[GGA-PBEsol] NNbTa [P4/nmm], (100) face, 6.3 Å thick layer (remark: doubtful: it includes the strain energy of another functional's geometry): surface energy σ = 2.68 J/m^2
[MACE-MPA-0 (machine-learned potential)] Mg3SeTe2 [P6_3mc], (10-10) face, 11.7 Å thick layer: surface energy σ = 0.28 J/m^2